Simulation summary

gas-phase dissociative electron attachment e⁻ + GaCl2(NMe3) → GaCl2⁻ + NMe3
functional: ωB97M-V//ωB97X-D3(BJ)
remark: not checked against measurements
thermodynamic threshold energy at 0 K: -1.90 eV